Calculated properties

Formula, Symmetry, Case, Method, Remark, Result
Zr3IrZnNiAl3, P-6, -, r²SCAN, -, electronic density of states near the Fermi level (within about 0.2 eV) 0.365 states/eV per atom
ZrTi3C4, I4/mmm, -, GGA-PBEsol, -, heat of formation -0.9 eV per atom
Sc2AlIn3Se6, Cm, -, r²SCAN, "doubtful: the cells may differ in a second way, such as a distortion that only some of them made, so their differences needn't come from the stated change", volume 26 A^3/atom
CaCuAl, P4/nmm, with the lattice vectors of CaPtAl, r²SCAN, -, average nearest-neighbour interatomic distance 2.728 Å; ⟨d⟩ from the Cu site to its 4 NNs 2.508 Å
Nb10CoRh, C2/m, -1.5% biaxial strain in the (100) plane, GGA-PBEsol, without LO-TO splitting, highest optical phonon frequency at Γ 258 cm^-1
Ti4Pt4Pb3Si, Amm2, -, GGA-PBEsol, -, hole effective mass mh* harmonically averaged over directions 0.682 m0; GH 52.69 GPa; aggregate Young's modulus Y (VRH) 140.8 GPa; Poisson's ratio νH in the Hill approximation 0.336; isotropic aggregate VP 4.298 km/s
ZnSiF6, Fm-3m, -, SCAN+rVV10, -, volume 13 A^3/atom
CaS2, I4/mcm, -, r²SCAN, -, heat of formation -1.6 eV per atom